Crystal & Space group & System & Method & Remark & Seebeck coefficient at 300 K and a carrier concentration of 1e+18 cm⁻³ [uV/K] & Seebeck coefficient at 300 K and a carrier concentration of 1e+19 cm⁻³ [uV/K] & Seebeck coefficient at 300 K and a carrier concentration of 1e+20 cm⁻³ [uV/K] & Seebeck coefficient at 300 K and a carrier concentration of 1e+21 cm⁻³ [uV/K] \\
\hline
Tm$_{2}$NiAs$_{2}$ & P6$_{3}$/mmc & electron transport & r²SCAN + spin-orbit coupling & The undoped crystal's own electrons and holes change the coefficient by 10 μV/K or more up to 10²¹ per cm³ at 300 K, up to 10²¹ at 600 K and up to 10²¹ at 900 K, and the second set's often at heavier doping and lower temperature too. Those values hang on the overlap, and on giving electrons and holes the same relaxation time. r2SCAN can close a real gap. In the DFT code and without spin-orbit coupling, HSE06 gives these bands no gap & -10 & -10 & -12 & -19 \\
Sr$_{6}$Mg$_{7}$H$_{26}$ & C2/m & electron transport & r²SCAN + spin-orbit coupling & - & -566 & -369 & -177 & -23 \\
ilmenite-type lithium niobate & R-3 & holes in the valence band & HSE06 + spin-orbit coupling & - & 746 & 548 & 351 & 164 \\
beta-tridymite SiO2 & P63/mmc & holes & r²SCAN + spin-orbit coupling & - & 762 & 564 & 366 & 170 \\
Lu2O3 & R-3c & holes & r²SCAN + spin-orbit coupling & - & 668 & 471 & 282 & 132 \\
LaTiNbO6 & C2 & electrons & r²SCAN + spin-orbit coupling & The electrons are so heavy that they may hop rather than move in bands, which the calculation assumes & -726 & -527 & -331 & -149 \\
NaCa$_{2}$IO$_{6}$ & P2$_{1}$/c & holes in the valence band & r²SCAN + spin-orbit coupling & The holes are so heavy that they may hop rather than move in bands, which the calculation assumes & 836 & 638 & 439 & 238 \\
YCuO$_{3}$ & Pbcm & electron transport & r²SCAN + spin-orbit coupling & The undoped crystal's own electrons and holes change the coefficient by 10 μV/K or more up to 10¹⁸ per cm³ at 900 K, and the second set's often at heavier doping and lower temperature too. Those values hang on the gap, and on giving electrons and holes the same relaxation time. r2SCAN usually makes a gap too narrow. HSE06 gives these bands a gap of 2.53 eV & -757 & -558 & -361 & -174 \\
TlHgAsS$_{3}$ & Cmce & holes in the valence band & HSE06 + spin-orbit coupling & - & 581 & 385 & 208 & 69 \\
BaYCuTe$_{2}$S & Cmcm & holes in the valence band & r²SCAN + spin-orbit coupling & The undoped crystal's own electrons and holes change the coefficient by 10 μV/K or more up to 10¹⁹ per cm³ at 900 K, and the second set's often at heavier doping and lower temperature too. Those values hang on the gap, and on giving electrons and holes the same relaxation time. r2SCAN usually makes a gap too narrow. HSE06 gives these bands a gap of 1.06 eV & 420 & 233 & 103 & 34 \\
BaSr$_{3}$O$_{4}$ & Cmmm & electron transport & HSE06 + spin-orbit coupling & - & -474 & -283 & -129 & -36 \\
HfTiO4 & I41/a & electrons & r²SCAN + spin-orbit coupling & - & -750 & -551 & -353 & -157 \\
perovskite potassium zinc fluoride & Pm-3m & holes in the valence band & r²SCAN + spin-orbit coupling & - & 723 & 524 & 326 & 130 \\
thallium bismuth telluride & R-3m & holes in the valence band & HSE06 + spin-orbit coupling & - & 137 & 171 & 73 & 38 \\
NH$_{4}$In(HPO$_{3}$)$_{2}$ & P6$_{3}$mc & electron transport & HSE06 + spin-orbit coupling & - & -458 & -264 & -105 & -25 \\
CuBe2GaSe4 & I-42m & holes & r²SCAN + spin-orbit coupling & - & 503 & 316 & 166 & 70 \\